With r²SCAN+U, we obtain for Cu3Co4O7 (R3m) a density of 6.32 g/cm³ and a formation energy with respect to competing phases of 36 meV/atom.